DFT results

Sc5AsS4 (Immm) by r2SCAN meta-GGA => superconducting temperature at other mu star (0.10) 5.1 K, superconducting temperature at other mu star (0.16) 2.3 K
orthorhombic BaNiGe (No. 62) by r2SCAN meta-GGA => superconducting temperature at other mu star (0.10) 1.7 K, superconducting temperature at other mu star (0.16) 0.55 K